At the r²SCAN level, MgReSbBi (I4/mmm) (remark: doubtful) shows an average DOS within approximately ±0.2 eV of the Fermi level of 0.707 states/eV per atom.
At the PW91 level, Zr4CdAlC2 (zirconium cadmium aluminum carbide) (P-6m2) shows an average DOS within approximately ±0.2 eV of the Fermi level of 0.582 states/eV per atom.
At the rev-vdW-DF2 level, Cd2Si2Sb3I3 (Cm) shows an average DOS within approximately ±0.2 eV of the Fermi level of 0.344 states/eV per atom.
According to GGA-PBE, SnSi3Ge4 (R3m) (-2.25% biaxial strain in the (0001) plane, other dimensions held) has an average DOS within approximately ±0.2 eV of the Fermi level of 0.089 states/eV per atom, a strain energy of 13.02 meV/atom and an average in-plane stress (tensile positive) of -3.893 GPa.
According to GGA-PBE, Ti2HfCN2 (Imm2) has an average DOS within approximately ±0.2 eV of the Fermi level of 0.361 states/eV per atom.
According to DFT-LDA, Fe3Ir3AsP2 (Pm) has an average DOS within approximately ±0.2 eV of the Fermi level of 0.574 states/eV per atom, a spin polarization around the Fermi energy of -69.26 % and a highest spin moment of any atom of 2.313 Bohr magnetons.
According to optB86b-vdW, CoIr2Si6 (cobalt iridium silicide) (P-3m1) has an average DOS within approximately ±0.2 eV of the Fermi level of 0.326 states/eV per atom.
At the LAK level, ZrHfCN (Cm) (+3% biaxial strain in the (010) plane, other dimensions held) shows an average DOS within approximately ±0.2 eV of the Fermi level of 0.242 states/eV per atom.
According to DFT-LDA, V6AlP (vanadium aluminum phosphide) (Pm-3) has an average DOS within approximately ±0.2 eV of the Fermi level of 1.378 states/eV per atom.
According to GGA-PBEsol, Fe3CoB4 (iron cobalt boride) (Pm) (-1.2% uniaxial strain along [010]) has an average DOS within approximately ±0.2 eV of the Fermi level of 0.689 states/eV per atom, a spin polarization around the Fermi energy of -73.05 %, a highest spin moment of any atom of 1.217 Bohr magnetons, a strain energy of 0.883 meV/atom and a stress along the uniaxial loading direction (positive for tension) of -3.366 GPa.
At the GGA-PBE level, TaNbC2 (tantalum niobium carbide) (R-3m) (-2.25% uniaxial strain along [1-100]) shows an average DOS within approximately ±0.2 eV of the Fermi level of 0.340 states/eV per atom, a mean magnitude of the group velocity on the Fermi surface of 7.366 10⁵ m/s, a strain energy of 8.814 meV/atom and a stress along the uniaxial loading direction (positive for tension) of -11.18 GPa.
At the LDA (VWN) level, VSe2 (P-3m1) shows an average DOS within approximately ±0.2 eV of the Fermi level of 0.792 states/eV per atom, a mean magnitude of the group velocity on the Fermi surface of 3.091 10⁵ m/s and a highest spin moment of any atom of 0.000 Bohr magnetons.
According to GGA-PBE, Mo6PtSi (molybdenum platinum silicide) (Pm-3) (remark: doubtful) has an average DOS within approximately ±0.2 eV of the Fermi level of 0.431 states/eV per atom.
According to WC, HfNbCN (P3m1) (on the lattice of TaNbCN) has an average DOS within approximately ±0.2 eV of the Fermi level of 0.639 states/eV per atom and a mean magnitude of the group velocity on the Fermi surface of 3.094 10⁵ m/s.
According to RPBE, Cu2MnSnTe4 (copper manganese tin telluride) (I-42m) has an average DOS within approximately ±0.2 eV of the Fermi level of 0.260 states/eV per atom, a spin polarization around the Fermi energy of -0.66 % and a highest spin moment of any atom of 3.876 Bohr magnetons.
According to r²SCAN, Co4HfZrSi4 (P4/mmm) has an average DOS within approximately ±0.2 eV of the Fermi level of 0.447 states/eV per atom.
At the rev-vdW-DF2 level, PbSi3C3Sn (P3m1) (-1.6% biaxial strain in the (0001) plane) (remark: doubtful: the k-mesh, or the interpolation on it, may be too coarse) shows an average DOS within approximately ±0.2 eV of the Fermi level of 0.209 states/eV per atom.
At the rev-vdW-DF2 level, CuSn3O4 (P4mm) shows an average DOS within approximately ±0.2 eV of the Fermi level of 0.217 states/eV per atom.
At the GGA-PBE level, Sn3Si5 (tin silicide) (R3m) (remark: doubtful) shows an average DOS within approximately ±0.2 eV of the Fermi level of 0.030 states/eV per atom.
According to GGA-PBEsol, Ti3GeO4 (Imm2) has an average DOS within approximately ±0.2 eV of the Fermi level of 0.443 states/eV per atom.
At the r²SCAN level, WCoGe2Si2 (P4/mmm) shows an average DOS within approximately ±0.2 eV of the Fermi level of 0.233 states/eV per atom.
According to LDA (VWN), WSbI (P-6m2) has an average DOS within approximately ±0.2 eV of the Fermi level of 0.933 states/eV per atom.
According to GGA-PBEsol, ZrTaTi2Si4 (Pmmm) (at 6 GPa) has an average DOS within approximately ±0.2 eV of the Fermi level of 0.506 states/eV per atom.
At the GGA-PBE level, Ti3Co3GeSi2 (P-62m) shows an average DOS within approximately ±0.2 eV of the Fermi level of 0.763 states/eV per atom.